Computed values

| crystal | system | theory | remark | ΔGPC relative to isolated reactants (T = 25 °C) [kJ mol⁻¹] |
|---|---|---|---|---|
| Ge–O bond cleavage in Ge(OH)-OGeOH (a cluster model of GeO) by HCl in aqueous solution | associative mechanism, 3 additional explicit waters, preformed etchant complex at 1 mol/L | r2SCAN-D4/SMD//B3LYP-D4 | this method missed its lab check | -34.4 |
| F⁻ attack on the germanium model cluster Ge(GeH3)(OH)2-GeH3 with Ge–Ge bond rupture in aqueous solution | 6 additional explicit water molecules, 1 M etchant, associative mechanism | ωB97M-V/C-PCM//B3LYP-D4 | this method missed its lab check | 32.2 |